Computed values

At the r2SCAN + T-matrix and Boltzmann transport level, Fe replacing C (Fe_C) in zinc blende carborundum (defect charge +3, 2S = 3, off-center Fe (vacancy-interstitial-like geometry), phonon-carrier scattering not included) (remark: this method missed its lab check on dopants that give free carriers; the defect's scattering is probably a little low; leaves out scattering by the defect's spin or reorientation; may not be converged in the phonon mesh) shows a concentration of defects at which the phonon thermal conductivity at 300 K falls by 10% of 2.1e+18 per cm³ and a concentration of defects at which the phonon thermal conductivity at 300 K falls by 50% of 3.7e+19 per cm³.